formula & symmetry & system & theory & remark & formation enthalpy [eV] \\
\hline
magnesium sulfide & P6$_3$mc, hexagonal & neutral magnesium vacancy (VMg) (site 3 of 4), 64-atom cell, S-rich & r2SCAN+D3(BJ)-ATM & doubtful: it includes the strain energy of another functional's geometry & 3.06 \\
beta-silicon nitride & - & neutral nitrogen vacancy (VN) (site 1 of 2), 28-atom cell, N-rich & DFT (LDA) & doubtful: it includes the strain energy of another functional's geometry & 6.50 \\
Ga2S2Te & I41md & neutral Ga interstitial, 30-atom cell, from the pure elements & PET-OMat-S (machine-learned potential) & - & 1.12 \\
Na2SrCdSb2 & Pmc21 & neutral Cd-on-Sr antisite, 24-atom cell, from the pure elements & DFT-r2SCAN & - & 2.70 \\
ordered Sc$_{0.5}$Ga$_{0.5}$N & P3m1, trigonal & neutral antisite gallium on the scandium sublattice (GaSc), 36-atom cell, from the pure elements & DFT-PBEsol & - & 2.25 \\
ScGa$_3$Al$_2$N$_6$ & P3m1, trigonal & neutral antisite scandium on the aluminum sublattice (ScAl) (site 2 of 2), 36-atom cell, from the pure elements & RPBE & doubtful: it includes the strain energy of another functional's geometry & -0.18 \\
phenacite-type germanium nitride & - & neutral nitrogen vacancy (VN) (site 1 of 2), 28-atom cell, N-rich & MACE-MPA-0+D3(BJ) (machine-learned potential) & - & 2.19 \\
barium titanate & Amm2, orthorhombic & neutral titanium vacancy (VTi), 30-atom cell, from the pure elements & SevenNet-l3i5 (machine-learned potential) & - & 13.58 \\
Hg2SeS & P-4m2 & neutral Hg-on-Se antisite, 32-atom cell, from the pure elements & PET-MAD-S 1.6+D3(BJ) (machine-learned potential) & - & 1.60 \\
MnS & R-3m & neutral S vacancy, 28-atom cell, Mn-rich & r2SCAN+rVV10 & doubtful: it includes the strain energy of another functional's geometry & 1.93 \\
NbSiC2 & P63mc & neutral Si-on-Nb antisite, 32-atom cell, from the pure elements & SCAN & doubtful: it includes the strain energy of another functional's geometry & -0.47 \\
ordered Ga$_{0.5}$Al$_{0.5}$N & P3m1, trigonal & neutral antisite gallium on the aluminum sublattice (GaAl) (site 1 of 3), 48-atom cell, from the pure elements & DFT-PBE & - & 1.89 \\